Calculated properties

Crystal & System & Functional & Remark & Computed undoped host band gap [eV] \\
\hline
4H-SiC (P63mc) with Sb on 2.08% of the Si sites (1.0×10²¹ cm⁻³) & periodic array of neutral dopants, site beside 4 C (hexagonal), at the undoped r2SCAN lattice, site symmetry 3m, no spin-orbit coupling & HSE06 on r2SCAN geometries & not checked against measurements & 3.136 \\
ZnO (P63mc) with Nb on 2.78% of the Zn sites (1.2×10²¹ cm⁻³) & periodic array of neutral dopants, at the undoped r2SCAN lattice, site symmetry m, no spin-orbit coupling & HSE06 on r2SCAN geometries & not checked against measurements & 2.514 \\
carbon-doped InAs (F-43m) with a dopant concentration of 5.6×10²⁰ atoms/cm³ (3.12% of the indium replaced) & periodic array of neutral dopants, at the undoped r2SCAN+rVV10 lattice, no spin-orbit coupling & HSE06 on r2SCAN geometries & not checked against measurements & 0.385 \\
germanium (space group Fd-3m) substitutionally doped with gallium to 2.0×10²⁰ atoms/cm³ (0.463 atomic percent) & periodic array of neutral dopants, at the undoped r2SCAN lattice, no spin-orbit coupling, conduction band edge taken at L & TASK on r2SCAN geometries & not checked against measurements; the band edge that is followed isn't the host's outermost in this method & 0.786 \\
heavily antimony-doped 3C-SiC (F-43m) with 1.56% silicon-site substitution (7.6×10²⁰ cm⁻³) & periodic array of neutral dopants, at the undoped r2SCAN lattice, no spin-orbit coupling & r²SCAN & not checked against measurements & 1.720 \\